| formula | space group | system | method | result |
|---|---|---|---|---|
| W3Ag | Pm-3m | (111)-oriented surface, 4.6 Å thick | DFT (PBEsol) | calculated electronic band gap 0.00 eV |
| In2GaN3 | Pm | neutral gallium interstitial (Ga_i), 24-atom simulation cell, with respect to the elemental phases | DFT (PBEsol) | formation energy E_f 5.29 eV |